Al2 Cu1 (space group #140), vacancy-mediated migration of In, occupying the Al lattice site, associated with a missing Al atom / PBEsol on r²SCAN geometries (remark: not checked against measurements) / solute-vacancy binding energy (positive if they attract): 0.33 eV